First-principles data

Crystal	System	Theory	Remark	Result
the gas-phase reaction CHCl3 → CHCl2 + Cl	-	PBE0-D3(BJ)	-	C-Cl bond length to the leaving ligand in the reactant 1.759 Å; summed Wiberg-Mayer bond order to the departing ligand 1.00; relaxed force constant of the dissociating bond 286 N/m; QTAIM charge of the leaving ligand in the reactant -0.17 e; electronic dissociation energy to unrelaxed fragments 339 kJ mol⁻¹
Ir(111)-(2×2) with 0.25 ML of O in fcc sites	C atom (in CH3; bonded to 3 H, and to Ir of the surface; one of 2 alike) of reacted GaMe3 (split into CH3Ga (on Ir) and 2 × CH3 (on Ir)), coverage 0.98 per nm²	r²SCAN+rVV10	other products may be lower	d_C-H 1.09 Å; bond length between adsorbate C and surface Ir 2.11 Å; z − z(top heavy atom of the adsorbate-free surface) 1.0 Å
gaseous HfHCl	name: chlorohydridohafnium	ωB97X-D3(BJ)	-	q_Hirshfeld(Hf) 0.42 e; q_Hirshfeld(H) -0.20 e; q_Hirshfeld(Cl) -0.22 e
free pair of neutral sodium and aluminum atoms	lowest electronic state found, relative to the separate atoms	scalar-relativistic r²SCAN	not checked against measurements	interaction energy ΔE_int at 2.4 Å -0.221 eV; interaction energy ΔE_int at 2.6 Å -0.547 eV
the reaction CH2CHCH* → CH2CHC* + H* on Ru(0001)	-	harmonic transition-state theory on r²SCAN+rVV10//rev-vdW-DF2	the same calculation in rev-vdW-DF2 missed its lab check on barriers	log10 k_fwd (s⁻¹) at 200 °C 11.4; log10 k_fwd (s⁻¹) at 300 °C 11.7; log10 k_fwd (s⁻¹) at 400 °C 12.0; base-10 logarithm of the per-site reverse rate constant in s⁻¹ at 300 °C and unit coverages 7.6
hydroxyl-terminated monoclinic ZrO2(-111) with 2.3 terminal and 2.3 bridged OH per nm² plus 2.3 coadsorbed H2O per nm²	band of the free O-H stretch of hydrogen-bonded OH2 bonded to Zr (3 modes per cell), 1.3 nm² cell	r²SCAN+rVV10	-	mean internuclear distance r of the bonds taking part in the stretch 0.968 Å; Cartesian interatomic force constant along the bond 46.8 eV/Å²
HfO2:Ta,N (antipolar Pbca, Ta = 12.5% of cations, N = 6.25% of anions)	stress-free, one quasi-random Hf28Ta4O60N4 cell	r²SCAN+rVV10	-	cell volume normalized per cation site 32.64 Å^3
aqueous cleavage of the Si-H bond of Si(OSiH3)3-H (a cluster model of silicon's native oxide) by F⁻ with NH4⁺	3 further explicit waters, etchant at 1 mol/L, its parts already together, associative path	r²SCAN-D4/SMD//B3LYP-D4	this method missed its lab check	G(reactant complex) − G(separated reactants) at 25 °C 22.5 kJ mol⁻¹; G_rel of the 1st TS (forming Si–F bond, 25 °C, zero at separated reactants) 35.1 kJ mol⁻¹; relative Gibbs energy of the intermediate adduct (25 °C, separated reactants taken as zero) 27.8 kJ mol⁻¹; ΔG(separated reactants → TS2) at 25 °C (2 H transfers with Si–H bond breaking) 62.7 kJ mol⁻¹; G(product complex) − G(separated reactants) at 25 °C -62.3 kJ mol⁻¹